Calculations on the (11-20) surface of Co3Ag3Cu [R3m] (4.0 Å film) with EAM (force field) yield an E$_{surf}$ of 1.47 J/m^2.

Calculations on Cs3TaS2Se2 [Fmm2] with DFT (LDA) yield a directionally averaged hole effective mass (harmonic mean) of 1.742 m_e.

Calculations on a neutral Zn-on-Ag antisite defect (Zn$_\text{Ag}$) (14-fold site) in ScAg$_{8}$Zn$_{4}$ [C2/m] (supercell size: 26 atoms, reference: pure elements) with DFT-r2SCAN yield a formation energy E$_{f}$ of 0.03 eV.

Calculations on the (111) surface of RhPt3 [Pm-3m] (6.7 Å film) with r2SCAN+SOC yield a near-Fermi-level density of states (DOS, window half-width ≈ 0.2 eV) of 1.792 states/eV per atom.

With PET-OMat-S (machine-learned potential), we obtain for a K-on-Ba substitution (K$_\text{Ba}$) (next to 4 Al and 8 Ga) in ordered BaGa$_{1.5}$Al$_{0.5}$ [Fmmm] (site fraction 1/8) a substitution energy of 1.12 eV.

With DFT-r2SCAN, we obtain for Cu$_{4}$SnPb$_{7}$ [P$\bar{4}$3m] a formation energy per atom of 0.16 eV per atom.

With DFT-r2SCAN, we obtain for the (001) surface of NaCuF3 [Pnma] (8.1 Å film) (remark: doubtful: the cells may differ in a second way, such as a distortion that only some of them made, so their differences needn't come from the stated change) a calculated energy band gap of 1.20 eV.

Calculations on WCo$_{5}$Al$_{4}$ [P4/mmm] with DFT-r2SCAN yield a near-Fermi-level density of states (DOS, window half-width ≈ 0.2 eV) of 0.407 states/eV per atom.

With optB88-vdW, we obtain for Zr$_{5}$NbCN$_{5}$ [P4/mmm] a near-Fermi-level density of states (DOS, window half-width ≈ 0.4 eV) of 0.293 states/eV per atom.

With GAM, we obtain for ordered Cd$_{0.6}$Zn$_{0.4}$Te$_{0.6}$Se$_{0.4}$ [Cm] a m$_{e}$* of 0.06 m_e.

With r2SCAN+D3(BJ)-ATM, we obtain for the CsOsNO$_{3}$ (010) surface [Pnma] (3.6 Å thin film) a valence band maximum below the vacuum level of 7.01 eV.

Calculations on Ru substituting for Ir in IrNi2Ge [P4/mmm] (1 in 8) with HISS yield a near-Fermi-level density of states (DOS, window half-width ≈ 0.4 eV) of 0.381 states/eV per atom.